DFT results

* rhombohedral Al2O3 (R3m, #160), +1.2% [0001] uniaxial strain: PBEsol mean electron mass 0.36 electron masses
* monoclinic CaCdMg2Se4 (Cm, #8): SCAN mean electron mass 0.22 electron masses